CuAu-ordered Ga$_{0.5}$Al$_{0.5}$N by a model fitted to full electron-phonon transport (PBEsol, on bands fitted to HSE06's) => optimized power factor S²σ for electron doping (directional mean, model calibrated on full matrix elements) 18 μW/(cm K²)